Crystal	observed	Functional	Density [g/cm3]	Formation energy with respect to competing phases [meV atom⁻¹]	Energy of cohesion [eV per atom]
wurtzite beryllium sulfide	BeS (cubic, F-43m): density = 2.36 g/cm³ (298 K); BeS (zincblende, F-43m): cohesive energy = 200.8 kcal/mol	DFT (r2SCAN)	2.36	8	4.59